First-principles data

According to HSE06, lanthanum at the zirconium position ($\mathrm{La_{Zr}}$) in monoclinic zirconium(IV) oxide (charge +1, spin 1, about C1 symmetry, nucleus: Zr with 7 O at 2.01 to 2.35 Å, 2.13 Å from the atom with the most spin) (remark: a lower, rearranged state exists; the isotropic part lacks core polarization) has a ⁹¹Zr anisotropic hyperfine coupling constant b (A∥ = a + 2b) of -0.63 MHz.

At the DD-PBE0 on HSE06 geometries level, the carbon-hydrogen pair ($\mathrm{C_{O}}$–$\mathrm{H_{i}}$) in ordered Hf$_{0.5}$Zr$_{0.5}$O$_2$ (Pc) (polar orthorhombic phase, Hf and Zr in alternate (001) planes, charge 0, spin 1/2, on the O site with 2 Hf and 1 Zr at a mean 2.11 Å, about C1 symmetry, nucleus: Zr with 6 O at 2.05 to 2.29 Å and 1 C at 2.30 Å, 2.3 Å from the atom with the most spin) (remark: this charge is never the stable one; the isotropic part lacks core polarization) shows a ⁹¹Zr anisotropic hyperfine coupling constant b (A∥ = a + 2b) of -9.56 MHz.